## monteponite (cadmium(II) oxide), Cl_O center
r²SCAN with HSE06 band edges results
E(0/+) - E_VBM: 0.89 eV
E_CBM - E(0/+): 0.01 eV

## MgCd7O8 in P3m1, V_Cd center, Wyckoff 3d, x = 0.5, y = 0.5, z = 0.99
r²SCAN with HSE06 band edges results
E(2-/-) - E_VBM: 1.28 eV
E_CBM - E(2-/-): 0.18 eV

## HgCdSeS in R3m, V_S center
HSE06 results
remark: further charges may be stable
E(0/2+) - E_VBM: 0.65 eV
E_CBM - E(0/2+): 0.04 eV

## Sr6Pd5O15 in C2, F_O center, direct coordinates 0.14 0.85 0.85, Wyckoff symbol 4c
HSE06 results
E(0/+) - E_VBM: 1.12 eV
E_CBM - E(0/+): 1.43 eV
E(-/0) - E_VBM: 1.53 eV
E_CBM - E(-/0): 1.02 eV

## karrooite (magnesium dititanate) in Cmcm, Nb_Ti center
HSE06 results
remark: further charges may be stable
E(0/+) - E_VBM: 4.17 eV
E_CBM - E(0/+): 0.31 eV

## zinc-blende GaP in F-43m, O on P's site next to a vacancy of P
HSE06 results
remark: O_P–v_P(-1) can rearrange into a lower defect; the host may rearrange around O_P–v_P(-1); O_P–v_P(-2) can rearrange into a lower defect; O_P–v_P can rearrange into a lower defect
E(2-/-) - E_VBM: 1.99 eV
E_CBM - E(2-/-): 0.25 eV

## HfZrO4 in Pc, C on O's site next to La on Zr's site, an ordered alloy
r2SCAN results
remark: the host may rearrange around C_O–La_Zr(+3)
E(+/3+) - E_VBM: 2.01 eV

## CuMgVO4 in Cmcm, Vac_O center, Wyckoff position 8g (0.25, 0.02, 0.25)
HSE06 results
remark: further charges may be stable
E(+/2+) - E_VBM: 1.08 eV
E_CBM - E(+/2+): 1.56 eV
E(0/+) - E_VBM: 1.35 eV
E_CBM - E(0/+): 1.28 eV

## monoclinic gallia, (O_i–Al_Ga) defect complex
r2SCAN results
E(0/+) - E_VBM: 0.63 eV
E(2-/0) - E_VBM: 2.31 eV

## InGa3N4 in Cm, N_Ga center, Wyck. 2a, frac. coords. 0.5 0 0.5
HSE06 results
remark: further charges may be stable
E(+/2+) - E_VBM: 0.70 eV
E_CBM - E(+/2+): 1.48 eV
E(0/+) - E_VBM: 1.49 eV
E_CBM - E(0/+): 0.69 eV

## potassium triniobate (KNb3O8) in Cmcm, Ni_Nb center, 8f lattice site located at 0, 0.37, 0.06
r²SCAN with HSE06 band edges results
remark: further charges may be stable
E(-/0) - E_VBM: 2.01 eV
E_CBM - E(-/0): 2.11 eV
E(2-/-) - E_VBM: 2.63 eV
E_CBM - E(2-/-): 1.49 eV

## AgCuInGaTe4 in I-4, Mg on In's site
r²SCAN+rVV10 with HSE06 band edges results
E(-/0) - E_VBM: 0.03 eV
E_CBM - E(-/0): 1.08 eV